Q: What does LDA give for TiMoS2Se2 in P3m1, no. 156 (uniaxial strain ε = +0.5% along [11-20])?
A: The computed bandgap is 0.00 eV.

Task: estimate the PBE result for Li2PtC2 in P-3m1.
Answer: K_0 66 GPa

Task: estimate the PBE result for Hf3ZrTiN5 in Imm2 (-0.75% biaxial strain in the (001) plane).
Answer: average volume per atom 11.3 Å^3/atom

Task: estimate the PBE+D3 result for InSeBr in Pnma.
Answer: E_f -0.74 eV/atom

Task: estimate the PBE result for Pb2LaNbO6 in Pmm2, no. 25 (remark: doubtful: it includes the strain energy of another functional's geometry).
Answer: E_f -2.16 eV/atom

Task: estimate the MACE-MPA-0 (machine-learned potential) result for MnFe5Sn2Ge2 in Cm, no. 8.
Answer: K_0 82 GPa

Q: What does PBEsol give for Y4Sc2InGaN8 in Cm?
A: The average electron effective mass is 0.31 m₀.

Task: estimate the PET-MAD-S 1.6 (machine-learned potential) result for ordered In0.5Al0.5As in P3m1, no. 156.
Answer: K_0 62 GPa